Calculated properties

When NaGd(SO<sub>4</sub>)<sub>2</sub>·H<sub>2</sub>O (space group #154) is calculated with r²SCAN, the minimum H–O interatomic distance is 0.97 Å, the minimum S–O interatomic distance is 1.47 Å, the minimum Na–O interatomic distance is 2.39 Å and the minimum Gd–O interatomic distance is 2.40 Å.

When CsK<sub>2</sub>IrO<sub>2</sub> (space group #58) is calculated with r2SCAN+rVV10 shifted to the HSE06 gap, the n<sub>∞</sub> is 2.01, the optical dielectric constant is 4.04, the optical constant n at 589 nm is 2.13, the Δn(λ → ∞) is 0.032, the birefringence value (Δn) at λ = 589 nm is 0.066 and the direct absorption onset at α = 1 μm⁻¹ is 2.58 eV.

When Hf<sub>3</sub>Mn<sub>2</sub>Al (space group #123) is calculated with r²SCAN, the Mn-site V<sub>zz</sub> is 2.25 ×10²¹ V/m², the EFG asymmetry parameter η at the Mn site is 0.00, the unsigned quadrupole coupling constant (QCC) of Mn is 18.0 MHz, the maximum manganese nuclear quadrupole resonance (NQR) frequency is 5.39 MHz, the Al-site V<sub>zz</sub> is -0.63 ×10²¹ V/m² and the EFG asymmetry parameter η at the Al site is 0.00.

We ran r²SCAN on Sc<sub>3</sub>ZrPt<sub>12</sub> (space group #123) and found that its calculated fundamental gap including spin–orbit effects is 0.00 eV.

When La<sub>2</sub>Rh<sub>3</sub>ZnSb<sub>4</sub> (space group #115) is calculated with r²SCAN, the La 5d orbital occupancy per atom is 2.2, the normalized first moment of the occupied La 5d projected density of states about E<sub>F</sub> is -2.53 eV, the La 4f orbital occupancy per atom is 0.2, the normalized first moment of the occupied La 4f projected density of states about E<sub>F</sub> is -1.60 eV, the Rh 4d orbital occupancy per atom is 8.5 and the normalized first moment of the occupied Rh 4d projected density of states about E<sub>F</sub> is -2.61 eV.

When Ag<sub>4</sub>SnBi (space group #216) is calculated with r²SCAN, the shear modulus μ is 18.6 GPa, the Young's modulus is 51.7 GPa, the Poisson's ratio σ is 0.39, the ρ<sub>calc</sub> is 9.95 g/cc, the incompressibility K is 77.7 GPa and the universal elastic anisotropy index is 0.66.

We ran r²SCAN on ScInGe (space group #63) and found that its interband part of Im ε(ω) at a photon energy of 0.5 eV is 35, its interband part of Im ε(ω) at a photon energy of 0.75 eV is 43, its interband part of Im ε(ω) at a photon energy of 1 eV is 37, its interband part of Im ε(ω) at a photon energy of 1.25 eV is 34, its interband part of Im ε(ω) at a photon energy of 1.5 eV is 34 and its interband part of Im ε(ω) at a photon energy of 2 eV is 24.

We ran r2SCAN+rVV10 shifted to the HSE06 gap on IrSeCl (space group #156) and found that its calculated excess of the optical onset over the energy gap is 0.07 eV, its direct absorption onset at α = 10 μm⁻¹ is 2.84 eV, its absorption coefficient at 589 nm from direct transitions is 0.00 per μm and its ideal solar cell efficiency for a 0.5 μm thick absorber with direct absorption only is 9.5 %.

When MgRuP (space group Pnma) is calculated with r²SCAN, the C11 is 270 GPa, the C12 is 85.7 GPa, the C13 is 83.9 GPa, the C22 is 263 GPa, the C23 is 140 GPa and the C33 is 276 GPa.

When eveite Mn<sub>2</sub>(AsO<sub>4</sub>)(OH) is calculated with r2SCAN+U shifted to the HSE06 gap, the direct absorption onset at α = 1 μm⁻¹ is 3.85 eV, the calculated excess of the optical onset over the energy gap is 0.69 eV, the direct absorption onset at α = 10 μm⁻¹ is 5.02 eV, the absorption coefficient at 589 nm from direct transitions is 0.00 per μm and the ideal solar cell efficiency for a 0.5 μm thick absorber with direct absorption only is 0.7 %.

When Ca<sub>5</sub>Au (space group #62) is calculated with r²SCAN, the Bader volume averaged over Ca sites is 27.6 Å³ and the Bader volume averaged over Au sites is 68.2 Å³.

When La<sub>4</sub>MgMn<sub>3</sub>O<sub>12</sub> (space group #2) is calculated with HSE, the calculated band gap is 0.0 eV.

We ran r2SCAN+U on MgNi2TeO6 (space group P21/c) and found that its effective mass of electrons along the crystallographic c axis is 0.38 m0, its m<sub>e</sub>* (⊥ bc) is 0.40 m0 and its electron effective mass along b is 0.43 m0.

We ran HSE on CdSnAsP (space group #24) and found that its calculated lowest direct bandgap is 0.75 eV, its calculated fundamental gap including spin–orbit effects is 0.69 eV and its calculated spin-orbit-corrected direct band-gap energy is 0.69 eV.

We ran HSE on MnInF6 (space group P-1) and found that its max. abs. magnetic moment per Mn atom (within atomic spheres) is 3.31 μ_B.

We ran r²SCAN on Hf<sub>4</sub>AlGeN<sub>2</sub> (space group #187) and found that its minimum Hf–N interatomic distance is 2.24 Å, its minimum Hf–Ge interatomic distance is 2.81 Å and its minimum Hf–Al interatomic distance is 2.93 Å.